First-principles data

MnCo3Pt2Ni2 [P-4m2], at 4 GPa by r2SCAN → magnetization M 1.4 μB per atom
RbCr₅S₈ [C2/m, #12], (001) plane strained biaxially by +1.5%, remaining dimensions unchanged by AM05 → magnetization M 1.1 μB per atom
CrPt₄ [P-1, #2] by PBEsol → magnetization M 0.0 μB per atom
Sr2NiWO6 [I4/m], +1% uniaxial strain along [001] by vdW-DF-cx → magnetization M 0.2 μB per atom
TiCoIrAl [P4₂22, #93] by PBEsol+SOC → magnetization M 0.2 μB per atom
CuZnSi₂O₆ [P3m1, #156] by r2SCAN → magnetization M 0.1 μB per atom
W3CoNi4 [P4/mmm], on the lattice of Fe3CoNi4 by OFR2 → magnetization M 0.3 μB per atom
TiFe₂Al [Fm-3m, #225] by GAM (remark: doubtful) → magnetization M 0.9 μB per atom [expt.: TiFe2Al (phase not stated): saturation moment per atom 0.0275 μB (4.2 K)]
PbNiC₂O₆ [R-3m, #166], at 7.5 GPa by vdW-DF2 → magnetization M 0.2 μB per atom
Co₅Pb [Cmmm, #65], FM by PBEsol+SOC → magnetization M 1.1 μB per atom
CoCuSn [I4mm], at 8 GPa by LDA → magnetization M 0.2 μB per atom
Fe6PtPdNi2 [P4mm], -1.5% biaxial strain in the (001) plane by r2SCAN → magnetization M 1.9 μB per atom